Simulation summary

Calculations on ScNaSn (F-43m) with DFT-PBE yield a ρ_calc of 3.969 g/cm^3, a nearest-neighbor distance averaged over all atoms of 2.938 angstrom, a lattice parameter a of 6.785 angstrom and an average Na-site bond length (8 nearest neighbors) of 2.938 angstrom.

Calculations on BiI (bismuth monoiodide) (Fm3̄m) with PBE+D3(BJ) yield a ρ_calc of 7.624 g/cm^3, a nearest-neighbor distance averaged over all atoms of 3.320 angstrom, a lattice parameter a of 6.639 angstrom and a min. NN distance for Bi of 3.320 angstrom.